## unsupported 10-cation-layer (101) slab cleaved from ferroelectric o-HfO₂ (Pca21), polar axis along c, clean surfaces
r2SCAN+rVV10 results
remark: not checked against measurements; includes the effect of the field from its faces' net charge; it may have no barrier to the lower form; only metastable
slab energy in excess of the bulk crystal divided by the total area of both surfaces: 2.465 J/m^2
total energy relative to the bulk m-phase (P21/c): 604.7 meV per cation
E_rel with respect to the lowest minimum located for this film: 11 meV per cation

## a free-standing (001) film of 7 cation layers cut from polar orthorhombic (Pca21) Hf0.5Zr0.5O2, polar axis c, Hf and Zr in alternate planes, bare, faces named by its polarization as cut
HSE06 on r2SCAN+rVV10 geometries results
remark: not checked against measurements; the film left that phase as it relaxed, and what it became depends on the search
slab energy in excess of the bulk crystal divided by the total area of both surfaces: 1.452 J/m^2
total energy relative to the bulk m-phase (P21/c): 409.5 meV per cation
vacuum level of the positively polarized surface relative to the negatively polarized surface: 0.11 eV

## unsupported 6-cation-layer (001) slab cleaved from ferroelectric o-ZrO₂ (Pca21), c as the polar axis, biaxial strain of +3%, no adsorbates, positive and negative faces defined by the unrelaxed slab's polarization
PBEsol on r2SCAN+rVV10 geometries results
remark: not checked against measurements; the film left that phase as it relaxed, and what it became depends on the search
slab excess energy over the equally strained bulk, divided by the combined area of both faces: 1.145 J/m^2
energy relative to the unstrained bulk monoclinic (P21/c) phase: 475.7 meV per cation
vacuum level of the positively polarized surface relative to the negatively polarized surface: -0.01 eV